First-principles data

CsNa₂Au₃Sb₂ (space group R3̄m) / r2SCAN+rVV10 / Vzz(Cs) -2.22 ×10²¹ V/m² / EFG asymmetry (Cs) 0.00 / unsigned quadrupole coupling constant (QCC) of Cs 0.184 MHz / highest nuclear quadrupole resonance frequency of cesium 0.039 MHz / Vzz(Na) 0.70 ×10²¹ V/m² / EFG asymmetry (Na) 0.00